DFT results

* Ba3SiS5 [I4/mcm]: r2SCAN+rVV10 electron effective mass for density of states calculations 1.3 m_0, effective density of states in the conduction band at 300 K 3.5e+19 per cm³, CB1–CB2 separation 0.36 eV, hole effective mass mh* 0.75 m_0, density of states effective mass of holes 0.82 m_0, 300 K effective density of valence-band states NV 1.9e+19 per cm³
* AgBiW2O8 [C2/m]: r²SCAN electron effective mass for density of states calculations 3.5 m_0, effective density of states in the conduction band at 300 K 1.6e+20 per cm³, CB1–CB2 separation 0.01 eV, hole effective mass mh* 5.0 m_0, density of states effective mass of holes 6.9 m_0, 300 K effective density of valence-band states NV 4.6e+20 per cm³
* K2Pa2Te5 [Cmce]: r2SCAN+rVV10 electron effective mass for density of states calculations 1.2 m_0, effective density of states in the conduction band at 300 K 3.5e+19 per cm³, energy distance to the next-lowest conduction band with the same spin orientation 0.04 eV, energy separation to the opposite-spin conduction band minimum 0.39 eV, hole effective mass mh* 4.5 m_0, density of states effective mass of holes 2.8 m_0
* AuLaO2 [Immm, No. 71]: r²SCAN electron effective mass for density of states calculations 1.5 m_0, effective density of states in the conduction band at 300 K 4.5e+19 per cm³, CB1–CB2 separation 1.67 eV, hole effective mass mh* 0.63 m_0, density of states effective mass of holes 2.5 m_0, 300 K effective density of valence-band states NV 9.7e+19 per cm³
* GeMgO6Y2 [R-3, No. 148]: r²SCAN electron effective mass for density of states calculations 2.6 m_0, effective density of states in the conduction band at 300 K 1.1e+20 per cm³, CB1–CB2 separation 0.05 eV, hole effective mass mh* 2.1 m_0, density of states effective mass of holes 5.7 m_0, 300 K effective density of valence-band states NV 3.4e+20 per cm³
* MnAt2 [P-3m1]: r2SCAN+rVV10 electron effective mass for density of states calculations 5.3 m_0, effective density of states in the conduction band at 300 K 3.1e+20 per cm³, energy distance to the next-lowest conduction band with the same spin orientation 0.00 eV, hole effective mass mh* 1.0 m_0, density of states effective mass of holes 2.3 m_0, 300 K effective density of valence-band states NV 8.9e+19 per cm³
* Ba3O4Sr [Pm-3m, No. 221]: r²SCAN electron effective mass for density of states calculations 1.2 m_0, effective density of states in the conduction band at 300 K 3.3e+19 per cm³, CB1–CB2 separation 0.00 eV, hole effective mass mh* 1.0 m_0, density of states effective mass of holes 4.0 m_0, 300 K effective density of valence-band states NV 2e+20 per cm³
* NdN [Fm-3m]: r²SCAN electron effective mass for density of states calculations 0.37 m_0, effective density of states in the conduction band at 300 K 5.6e+18 per cm³, hole effective mass mh* 0.43 m_0, density of states effective mass of holes 1.3 m_0, 300 K effective density of valence-band states NV 3.6e+19 per cm³, ΔE(VB1–VB2) 0.00 eV
* La2InGaO6 [P21/c]: r²SCAN electron effective mass for density of states calculations 0.52 m_0, effective density of states in the conduction band at 300 K 9.3e+18 per cm³, CB1–CB2 separation 1.31 eV, hole effective mass mh* 3.4 m_0, density of states effective mass of holes 8.5 m_0, 300 K effective density of valence-band states NV 6.3e+20 per cm³
* B4O12Sb2Sr [C2/c, No. 15]: r²SCAN electron effective mass for density of states calculations 0.65 m_0, effective density of states in the conduction band at 300 K 1.3e+19 per cm³, CB1–CB2 separation 0.84 eV, hole effective mass mh* 5.0 m_0, density of states effective mass of holes 3.8 m_0, 300 K effective density of valence-band states NV 1.8e+20 per cm³
* Ca3Sn2S7 [P63]: r2SCAN+rVV10 electron effective mass for density of states calculations 6.5 m_0, effective density of states in the conduction band at 300 K 4.1e+20 per cm³, CB1–CB2 separation 0.98 eV, hole effective mass mh* 4.2 m_0, density of states effective mass of holes 7.5 m_0, 300 K effective density of valence-band states NV 5.2e+20 per cm³
* Br6NaPu2 [R3, No. 146]: r2SCAN+rVV10 electron effective mass for density of states calculations 7.2 m_0, effective density of states in the conduction band at 300 K 4.9e+20 per cm³, energy distance to the next-lowest conduction band with the same spin orientation 0.16 eV, energy separation to the opposite-spin conduction band minimum 1.77 eV, density of states effective mass of holes 11 m_0, 300 K effective density of valence-band states NV 8.8e+20 per cm³
* BiOSbSr4 [Cmcm, No. 63]: r2SCAN+rVV10 electron effective mass for density of states calculations 0.30 m_0, effective density of states in the conduction band at 300 K 4.2e+18 per cm³, CB1–CB2 separation 0.36 eV, hole effective mass mh* 0.46 m_0, density of states effective mass of holes 0.70 m_0, 300 K effective density of valence-band states NV 1.5e+19 per cm³
* Br4I2U [P-1, No. 2]: r2SCAN+rVV10 electron effective mass for density of states calculations 41 m_0, effective density of states in the conduction band at 300 K 6.6e+21 per cm³, CB1–CB2 separation 0.19 eV, hole effective mass mh* 2.2 m_0, density of states effective mass of holes 4.1 m_0, 300 K effective density of valence-band states NV 2.1e+20 per cm³
* ErI3O9 [P21/c, No. 14]: r²SCAN electron effective mass for density of states calculations 2.4 m_0, effective density of states in the conduction band at 300 K 9.4e+19 per cm³, CB1–CB2 separation 0.00 eV, hole effective mass mh* 9.4 m_0, density of states effective mass of holes 8.0 m_0, 300 K effective density of valence-band states NV 5.7e+20 per cm³
* Ruddlesden–Popper Fe2La2O7Sr [I4/mmm, No. 139]: r2SCAN+U electron effective mass for density of states calculations 14 m_0, effective density of states in the conduction band at 300 K 1.3e+21 per cm³, energy distance to the next-lowest conduction band with the same spin orientation 0.00 eV, hole effective mass mh* 1.0 m_0, density of states effective mass of holes 3.0 m_0, 300 K effective density of valence-band states NV 1.3e+20 per cm³
* AsF8H2Tl [C2/m, No. 12]: r²SCAN electron effective mass for density of states calculations 1.0 m_0, effective density of states in the conduction band at 300 K 2.6e+19 per cm³, CB1–CB2 separation 1.75 eV, hole effective mass mh* 2.7 m_0, density of states effective mass of holes 5.8 m_0, 300 K effective density of valence-band states NV 3.5e+20 per cm³
* MnS4Sc2 [C2/m, No. 12]: r²SCAN electron effective mass for density of states calculations 1.3 m_0, effective density of states in the conduction band at 300 K 3.8e+19 per cm³, energy distance to the next-lowest conduction band with the same spin orientation 0.29 eV, hole effective mass mh* 1.9 m_0, density of states effective mass of holes 4.2 m_0, 300 K effective density of valence-band states NV 2.2e+20 per cm³
* H6RaSi [R-3m, No. 166]: r²SCAN electron effective mass for density of states calculations 0.34 m_0, effective density of states in the conduction band at 300 K 5e+18 per cm³, CB1–CB2 separation 2.26 eV, hole effective mass mh* 0.95 m_0, density of states effective mass of holes 2.0 m_0, 300 K effective density of valence-band states NV 6.9e+19 per cm³
* Ag2I6Tc [R-3, No. 148]: r2SCAN+rVV10 electron effective mass for density of states calculations 3.3 m_0, effective density of states in the conduction band at 300 K 1.5e+20 per cm³, energy distance to the next-lowest conduction band with the same spin orientation 0.06 eV, hole effective mass mh* 1.7 m_0, density of states effective mass of holes 3.5 m_0, 300 K effective density of valence-band states NV 1.6e+20 per cm³
* Cl6PtS2 [P-1, No. 2]: r2SCAN+rVV10 electron effective mass for density of states calculations 2.0 m_0, effective density of states in the conduction band at 300 K 6.8e+19 per cm³, CB1–CB2 separation 0.22 eV, hole effective mass mh* 2.8 m_0, density of states effective mass of holes 8.2 m_0, 300 K effective density of valence-band states NV 5.9e+20 per cm³
* Cu3F6KO8P3 [C2/c, No. 15]: r²SCAN electron effective mass for density of states calculations 13 m_0, effective density of states in the conduction band at 300 K 1.2e+21 per cm³, energy distance to the next-lowest conduction band with the same spin orientation 0.00 eV, energy separation to the opposite-spin conduction band minimum 3.10 eV, hole effective mass mh* 8.1 m_0, density of states effective mass of holes 9.6 m_0
* La2N6PuSr3 [C2/m, No. 12]: r²SCAN electron effective mass for density of states calculations 2.5 m_0, effective density of states in the conduction band at 300 K 1e+20 per cm³, energy distance to the next-lowest conduction band with the same spin orientation 0.02 eV, energy separation to the opposite-spin conduction band minimum 0.38 eV, hole effective mass mh* 1.2 m_0, density of states effective mass of holes 1.1 m_0
* KSr2USe5 [Immm]: r2SCAN+rVV10 electron effective mass for density of states calculations 8.1 m_0, effective density of states in the conduction band at 300 K 5.8e+20 per cm³, energy distance to the next-lowest conduction band with the same spin orientation 0.00 eV, hole effective mass mh* 0.95 m_0, density of states effective mass of holes 2.5 m_0, 300 K effective density of valence-band states NV 9.8e+19 per cm³